Calculated properties

1. Al2GeO4F2 [Pnma], Mg on Al's site: r2SCAN with HSE06 band edges (remark: further charges may be stable) (-1/0) CTL above the VBM 1.93 eV, (-1/0) CTL below the CBM 4.54 eV
2. BaLa2ZnO5 [I4/mcm], La vacancy: r2SCAN with HSE06 band edges (remark: further charges may be stable) unpaired-spin count for q = +1 0.00, unpaired-spin count for q = 0 1, unpaired-spin count for q = -2 1, unpaired-spin count for q = -3 0.00
3. Cu2P7 [C2/m], selenium-for-phosphorus substitution (Se_P), crystallographic position 8j, x/a = 0.12, y/b = 0.34, z/c = 0.17: HSE06 (0/+1) CTL above the VBM 0.50 eV, (0/+1) CTL below the CBM 0.79 eV, (-1/0) CTL above the VBM 0.91 eV, (-1/0) CTL below the CBM 0.37 eV
4. CaTi2O4-type Al2MgO4, nitrogen-for-oxygen substitution (N_O), under growth conditions most conducive to the defect, on the 4a site at (0, 0, 0): r2SCAN with HSE06 band edges (remark: further charges may be stable) formation energy in the 0 charge state with the Fermi level at the valence band maximum 1.82 eV, formation energy in the -1 charge state with the Fermi level at the valence band maximum 4.26 eV